DFT results

[r2SCAN+rVV10] Si42C10O64 model of amorphous silicon oxycarbide containing 9 at.% carbon and no hydrogen, reaction Si-O + CH3OH → Si-OCH3 + H-O of one molecule with one Si-O bond, one 1.67 Å bond in a 158° Si–O–Si bridge, selected for low TS energy, attacked Si center bearing 4 O, leaving O shared by 2 Si, evaluated prior to the molecule's arrival (remark: the glass is a bond-switching model): net atomic charge on the attacked Si (Bader) = 3.26 e, QTAIM charge of the leaving O atom = -1.63 e